DFT results

We ran r²SCAN+rVV10 on the etch step *MoOCl2 + *Cl → MoOCl3(g) (the Mo is an adatom, and takes Cl from the terrace) on Mo(110) bearing 0.9 terrace Cl per nm² (1.12 nm² cell) (remark: not checked against measurements; the open-shell product is less sure) and found that its ΔEr for forming the separated products is 6.25 eV.
When the elementary step CCHCHCHCHCC* + * → CCHCHCCHCC* + H* on Ru(10-15) is calculated with optB88-vdW//rev-vdW-DF2 (remark: not checked against measurements), the energy of reaction with all species adsorbed separately is -0.29 eV.